Calculations on BaS4Y2 (#62) with Boltzmann equation in r²SCAN yield a fraction of the phonon thermal conductivity carried by interband tunneling at 300 K (r2SCAN BTE) of 7.00 %, a ratio of maximum to minimum directional lattice thermal conductivity at 300 K from the Boltzmann transport equation with the r2SCAN functional of 2.07, a lattice thermal conductivity along the least conductive direction at 300 K (BTE, r2SCAN) of 2.30 W/mK, a mean relative phonon linewidth at 300 K (BTE, r2SCAN) of 1.60 % and an orientationally averaged κ_lat at 300 K from r2SCAN of 3.14 W/mK.
With Boltzmann equation in r²SCAN, we obtain for Cr2TeO6 (P42/mnm) a fraction of the phonon thermal conductivity carried by interband tunneling at 300 K (r2SCAN BTE) of 1.00 % and a mean relative phonon linewidth at 300 K (BTE, r2SCAN) of 0.50 %.
Calculations on stannite Cu2SiTe4Zn (#121) with Boltzmann equation in r²SCAN yield a fraction of the phonon thermal conductivity carried by interband tunneling at 300 K (r2SCAN BTE) of 1.00 %, a ratio of maximum to minimum directional lattice thermal conductivity at 300 K from the Boltzmann transport equation with the r2SCAN functional of 1.26, a lattice thermal conductivity along the least conductive direction at 300 K (BTE, r2SCAN) of 7.30 W/mK, a mean relative phonon linewidth at 300 K (BTE, r2SCAN) of 1.00 % and a r2SCAN BTE lattice thermal conductivity at 300 K, averaged over x, y and z of 8.56 W/mK.
Calculations on BeCu2SnTe4 (#82) with Boltzmann equation in r²SCAN yield a fraction of the phonon thermal conductivity carried by interband tunneling at 300 K (r2SCAN BTE) of 0.66 %, a ratio of maximum to minimum directional lattice thermal conductivity at 300 K from the Boltzmann transport equation with the r2SCAN functional of 1.13, a lattice thermal conductivity along the least conductive direction at 300 K (BTE, r2SCAN) of 7.74 W/mK, a mean relative phonon linewidth at 300 K (BTE, r2SCAN) of 1.10 % and a r2SCAN BTE lattice thermal conductivity at 300 K, averaged over x, y and z of 8.39 W/mK.
Calculations on Cd2GeSe4 (I-4) with Boltzmann equation in r²SCAN+rVV10 yield a fraction of the phonon thermal conductivity carried by interband tunneling at 300 K (r2SCAN BTE) of 1.61 %, a ratio of maximum to minimum directional lattice thermal conductivity at 300 K from the Boltzmann transport equation with the r2SCAN functional of 1.60, a lattice thermal conductivity along the least conductive direction at 300 K (BTE, r2SCAN) of 2.57 W/mK, a mean relative phonon linewidth at 300 K (BTE, r2SCAN) of 1.14 % and an average κ_lat (r2SCAN+vdW, 300 K) of 3.61 W/mK.
With Boltzmann equation in r²SCAN, we obtain for beta-silicon carbide a fraction of the phonon thermal conductivity carried by interband tunneling at 300 K (r2SCAN BTE) of 1.00 %, a ratio of maximum to minimum directional lattice thermal conductivity at 300 K from the Boltzmann transport equation with the r2SCAN functional of 1.00, a lattice thermal conductivity along the least conductive direction at 300 K (BTE, r2SCAN) of 491.53 W/mK, a mean relative phonon linewidth at 300 K (BTE, r2SCAN) of 0.10 % and an orientationally averaged κ_lat at 300 K from r2SCAN of 491.53 W/mK. In the lab, SiC (F-43m) shows a thermal conductivity of 4.9 W/(cm K) (β).
Calculations on LaRbSe4 (#125) with Boltzmann equation in r²SCAN yield a fraction of the phonon thermal conductivity carried by interband tunneling at 300 K (r2SCAN BTE) of 8.39 %, a ratio of maximum to minimum directional lattice thermal conductivity at 300 K from the Boltzmann transport equation with the r2SCAN functional of 2.52, a lattice thermal conductivity along the least conductive direction at 300 K (BTE, r2SCAN) of 0.66 W/mK, a mean relative phonon linewidth at 300 K (BTE, r2SCAN) of 2.79 % and a r2SCAN BTE lattice thermal conductivity at 300 K, averaged over x, y and z of 1.33 W/mK.
Calculations on α-Y2Si2O7 (P-1) with Boltzmann equation in r²SCAN yield a fraction of the phonon thermal conductivity carried by interband tunneling at 300 K (r2SCAN BTE) of 27.30 % and a mean relative phonon linewidth at 300 K (BTE, r2SCAN) of 2.16 %.
Calculations on AlCuGeTe4 (#82) with Boltzmann equation in r²SCAN yield a fraction of the phonon thermal conductivity carried by interband tunneling at 300 K (r2SCAN BTE) of 0.78 %, a ratio of maximum to minimum directional lattice thermal conductivity at 300 K from the Boltzmann transport equation with the r2SCAN functional of 1.03, a lattice thermal conductivity along the least conductive direction at 300 K (BTE, r2SCAN) of 5.14 W/mK, a mean relative phonon linewidth at 300 K (BTE, r2SCAN) of 1.60 %, a r2SCAN BTE lattice thermal conductivity at 300 K, averaged over x, y and z of 5.25 W/mK and a direction-averaged κL (r2SCAN, 300 K, 20 nm grains) of 1.4 W/mK.
With Boltzmann equation in r²SCAN, we obtain for GePtSe (#29) a fraction of the phonon thermal conductivity carried by interband tunneling at 300 K (r2SCAN BTE) of 0.45 %, a ratio of maximum to minimum directional lattice thermal conductivity at 300 K from the Boltzmann transport equation with the r2SCAN functional of 1.40, a lattice thermal conductivity along the least conductive direction at 300 K (BTE, r2SCAN) of 12.29 W/mK, a mean relative phonon linewidth at 300 K (BTE, r2SCAN) of 0.32 % and an orientationally averaged κ_lat at 300 K from r2SCAN of 15.0 W/mK.
With Boltzmann equation in r²SCAN+rVV10, we obtain for α-arsenic selenide a fraction of the phonon thermal conductivity carried by interband tunneling at 300 K (r2SCAN BTE) of 4.42 %, a lattice thermal conductivity anisotropy κ_max/κ_min at 300 K (dispersion-corrected r2SCAN) of 4.79, a lattice thermal conductivity along the least conductive direction at 300 K (BTE, r2SCAN) of 0.69 W/mK, a mean relative phonon linewidth at 300 K (dispersion-corrected r2SCAN) of 1.2 % and a r2SCAN BTE lattice thermal conductivity at 300 K, averaged over x, y and z of 1.90 W/mK. Experiment gives As2Se3 (amorphous) a thermal conductivity of 0.205 W/(m K).
Calculations on AsCuGa2Te2 (#119) with Boltzmann equation in r²SCAN+rVV10 yield a fraction of the phonon thermal conductivity carried by interband tunneling at 300 K (r2SCAN BTE) of 0.39 %, a ratio of maximum to minimum directional lattice thermal conductivity at 300 K from the Boltzmann transport equation with the r2SCAN functional of 1.63, a lattice thermal conductivity along the least conductive direction at 300 K (BTE, r2SCAN) of 9.78 W/mK, a mean relative phonon linewidth at 300 K (BTE, r2SCAN) of 0.77 % and a r2SCAN BTE lattice thermal conductivity at 300 K, averaged over x, y and z of 13.88 W/mK.